Computed values

Q: What does LAK on r²SCAN geometries give for a Zn atom (bonded to 4 O; 2.67 Å from the defect) at interstitial H (charge +1; as a hydroxyl; nearest metals Zn at 2.6 Å, Zn at 2.6 Å, Zn at 2.7 Å, Zn at 3.1 Å and Ga at 3.4 Å) in amorphous Ga-Zn oxide (Ga:Zn = 1:5) (remark: such values missed their lab check; a learned potential made the glass; includes a lasting rearrangement of the glass)?
A: The electric quadrupole interaction constant C_Q(⁶⁷Zn) is 24.9 MHz.

Q: What does r²SCAN give for a Zn atom (bonded to 4 O at 1.90 to 2.05 Å) in amorphous indium zinc oxide with an atomic In:Zn ratio of 1:2 (defect-free quenched configuration #3) (remark: such values missed their lab check; a learned potential made the glass)?
A: The electric quadrupole interaction constant C_Q(⁶⁷Zn) is 21.0 MHz and the asymmetry parameter η of the electric field gradient tensor is 0.58.